| compound | space group | case | theory | remark | result |
|---|---|---|---|---|---|
| 2H-tungsten diselenide | P6_3/mmc, No. 194 | germanium substituting for selenium (Ge_Se) | HSE06 | - | ZPL (e⁻ capture at q = 0) 0.93 eV; d_FC (electron capture, initial charge state 0) 0.33 eV; ⟨ħω⟩ (e⁻ capture, initial q = 0) 23 meV; Huang–Rhys factor S (lower bound, electron capture, q = 0) 14.8; classical electron capture barrier ΔE_b (initial charge 0) 0.27 eV; luminescence band maximum for radiative capture of an electron by the defect with charge 0 0.60 eV |
| (100)-oriented half-Heusler YPdSb surface | - | outermost layer Pd, subsurface YSb | r2SCAN | - | work function φ 3.43 eV |
| perovskite barium zirconium sulfide | Pnma, No. 62 | antisite barium on the zirconium sublattice (Ba_Zr), in the growth regime where the defect forms most readily | r2SCAN+rVV10 with HSE06 band edges | further charges may be stable | defect formation energy at the valence band maximum (q = 0) 2.74 eV; defect formation energy at the valence band maximum (q = -2) 5.44 eV |
| (20-21)-oriented YIr6Ge3Si surface | P-6m2, No. 187 | outermost layer Ge, subsurface 2 Ge | r2SCAN | - | work function φ 4.73 eV |